DFT results

When the (10-10) surface of ThPtIn (space group P-62m) (13.0 Å film) is calculated with DFT (r2SCAN), the work function is 3.19 eV.

We ran HSE06+BSE on a sheet of PbI2 (space group P3m1) (1 layer) and found that its binding energy of the lowest direct exciton is 0.847 eV and its energy of the lowest bright exciton is 2.947 eV.

We ran HISS on Ge2 Si1 (space group No. 5) and found that its theoretical smallest direct gap is 1.651 eV.

We ran HSEsol on the (001) Ga1 Pd1 surface (space group No. 198) (14.6 Å thick film) and found that its theoretical band gap is 0.00 eV.

We ran hybrid DFT (HSE06) on the (001) Cu5 Ge1 Pt4 surface (space group No. 2) (11.5 Å thick film) and found that its work function is 4.90 eV.

We ran HSE06+D3 on a two-dimensional (2D) nanosheet of Ga2 Te5 (space group No. 36) (2-layer-thick film) and found that its cleavage energy is 0.23 J/m2.

When a (100) film of Mg2Ir3Zn6 (about 9 Å thick (on the ordered crystal's own axes), with Cd for the outermost Mg) is calculated with DFT (PBEsol), the work function is 4.29 eV.

When a Zn atom occupying an Al lattice site in Al2 Cs2 O9 P2 (space group No. 2) (1/4 substitution) is calculated with r²SCAN+D3(BJ)-ATM, the net spin moment of the cell is 1 μB and the largest spin moment on one atom is 0.270 μB.